DFT results

According to r2SCAN, OSr2Te (space group P4/nmm, tetragonal) (using the Ba2OTe cell parameters) has a mean first-shell distance ⟨R⟩ for the Sr site of 2.601 Å.